Computed values

- polar o-phase (Pca21) ZrO2 (110) film with 8 layers of metal ions and vacuum on both sides, polar axis along c, under +3% biaxial strain, clean surfaces: HSE06 on r2SCAN+rVV10 geometries (remark: this method missed its lab check; the k-mesh can miss a band edge) ionisation potential from the bulk valence band maximum averaged over the two faces 6.79 eV